PBEsol ΔSCF on r2SCAN+rVV10 geometries gives a C atom (in C7H6O; bonded to H, O and C, and to C of the surface) of reacted benzaldehyde (turned into C8H9O (with CH3 from the slab, on Si)) on amorphous SiO2 with 2.1 OSiMe3 and 2.1 OH per nm² (coverage 0.69 per nm²) (remark: its lab check passed, but had no case like this; one small patch, and a learned potential made the glass; the surface is metastable, as it has a lower form; other products may be lower) a C 1s binding energy (referenced to the vacuum level of the adsorbate-free surface, calibrated to one measured line) of 291.44 eV.